Calculated properties

- GeSi11 (space group P31m, trigonal), Al_Si (site 5 of 5), sublattice concentration 1/66: DFT (r2SCAN) (remark: doubtful) ΔE_sub 0.6 eV
- TiPt5(100) slab (space group Cmmm, orthorhombic), 5.8 Å thick layer: DFT (r2SCAN) DOS within ~0.2 eV of EF 0.684 states/eV per atom
- Ti3RhCo2Ir6 (space group P2/m, monoclinic): HSE12s volume per atom 13 Å3/atom
- AuPS2 (space group Pm, monoclinic), free-standing 2D crystal, N = 3 layers: r²SCAN+D3(BJ) (remark: doubtful) electron affinity (EA) 4.0 eV
- lanthanum titanium trioxide(001) slab (space group C2/m, monoclinic), 11.7 Å thick layer: HISS+SOC electron affinity (EA) 2.6 eV
- FGT (space group P63/mmc, hexagonal), free-standing 2D crystal, N = 2 layers: r²SCAN+rVV10 energy of cleavage 0.4 J m⁻²
- Sc6CN2(100) slab (space group C2/m, monoclinic), 20.6 Å thick layer: DFT (r2SCAN) surface energy per unit area 1.3 J m⁻²
- Pb2Zr3O8 (space group C2/m): hybrid DFT (HSE06) G_VRH 30.77 GPa, Young's modulus (Voigt–Reuss–Hill average) 77.16 GPa, Hill-averaged Poisson ratio 0.254, vL (polycrystal) 3.825 km/s, polycrystalline transverse sound velocity 2.197 km/s, Debye temperature ΘD from the average sound velocity 286.2 K
- Ti3Au5 (space group P4/mmm), (110) surface, 7.2 Å film: HISS DOS within ~0.2 eV of EF 0.255 states/eV per atom, spin polarization around the Fermi energy -6.28 %, largest single-site spin moment (m_max) 1.535 Bohr magnetons
- PtGaSi (space group P4/nmm, tetragonal), neutral Pt_Si, relative to the pure elements, supercell of 24 atoms: DFT (r2SCAN) E_f 0.9 eV
- Be3N2 (space group P63/mmc), (10-10) surface, 9.8 Å film: hybrid DFT (HSE06) VBM depth below vacuum 5.7 eV
- BeCd2Zn5Te8 (space group R3m, rhombohedral), neutral Vac_Zn (site 5 of 5), 48 atoms per supercell: DFT-PBEsol (remark: doubtful) computed largest eigenvalue gap in the neighborhood of the Fermi level 0.741 eV
- Hf2RuZn(110) slab (space group P4/mmm, tetragonal), 13.6 Å thick layer: DFT-PBEsol DOS within ~0.2 eV of EF 0.511 states/eV per atom
- NbMo7 (space group R-3m, rhombohedral), neutral Mo_Nb, Mo-rich environment, 32 atoms per supercell: DFT-PBEsol E_f 0.0 eV
- alumina (space group P63/mmc, hexagonal): sX-LDA computed Eg 6.0 eV [experiment: Al2O3 (phase not stated): band gap = 8.8 eV (direct)]
- hexagonal YH3O3(0001) slab, 8.7 Å thick layer: SCAN (remark: doubtful: it includes the strain energy of another functional's geometry) surface energy per unit area 0.8 J m⁻²
- NaHgBiF6 (space group P3, trigonal), neutral F_i, 27 atoms per supercell: WC computed E_LUMO − E_HOMO 0.641 eV
- V2CuGa(010) slab (space group P21/m, monoclinic), 9.4 Å thick layer: DFT (LDA) DOS within ~0.2 eV of EF 0.790 states/eV per atom
- RhNiP (space group P31m): DFT (r2SCAN) length of lattice vector a 5.924 Å, c 3.504 Å
- Zr2Pd3Te10 (space group P-1), neutral Te vacancy (site 3 of 5), 30-atom cell, from the pure elements: rVV10 E_f 0.2 eV
- GdVO4, (100) film, about 7 Å thick: HISS computed Eg 5.3 eV
- RbVBr3, (10-10) surface slab, approximately 13 Å thick, with Cs on the outermost Rb sites: DFT (r2SCAN) total magnetic moment per atom 0.6 μB per atom
- HfNb3WC5 (space group R3m, rhombohedral), Ti_Hf, sublattice concentration 1/4: DFT-PBEsol (remark: doubtful: the cells may differ in a second way, such as a distortion that only some of them made, so their differences needn't come from the stated change) ΔE_sub 0.2 eV
- Ta5NbN3 (space group R3, rhombohedral), neutral Vac_N, 36 atoms per supercell: DFT-PBEsol DOS within ~0.4 eV of EF 0.452 states/eV per atom
- A15 Mo3Pt (space group Pm-3n, cubic), Al_Pt, sublattice concentration 1/8: GAM ΔE_sub -0.8 eV
- Cd4ZnTe5 (space group Cm, monoclinic): DFT-PBEsol effective mass of electrons 0.06 mₑ
- CdHgTe2 (space group P3m1, trigonal), neutral Vac_Te (site 2 of 6), relative to the pure elements, supercell of 36 atoms: r²SCAN+D4 E_f 3.1 eV
- Ni4CuAl5 (space group P4/mmm), (110) surface, 8.2 Å film: BEEF-vdW vacuum work function 4.9 eV
- NbNi2 (space group P63/mmc, hexagonal), neutral Vac_Ni (site 2 of 2), 36 atoms per supercell: DFT-PBEsol DOS within ~0.4 eV of EF 1.353 states/eV per atom
- HfZr4N(110) slab (space group P-1, triclinic), 3.7 Å thick layer: DFT (r2SCAN) average nearest-neighbor distance 2.303 Å, height difference between the highest and lowest nuclei in the film 2.821 Å, minimum atomic pair distance r_min 2.147 Å
- Rb2MgCl2I2(100) slab (space group I4/mmm, tetragonal), 7.6 Å thick layer: HISS+SOC VBM depth below vacuum 6.0 eV
- Nb2Ru (space group P-3m1, trigonal): DFT (r2SCAN) length of lattice vector a 4.527 Å, c 5.531 Å, ρ_calc 9.706 g/cm^3, average nearest-neighbor distance 2.748 Å, minimum atomic pair distance r_min 2.740 Å